{"compound": "Ga4Al2Sb2PN3", "space_group": "Pm", "method": "PBEsol", "remark": "doubtful: the cell and its end members may not have kept one structure", "formation energy referenced to the Pm phases of Ga4Al2P3N3 and Ga4Al2Sb3N3 [meV atom⁻¹]": 123.1}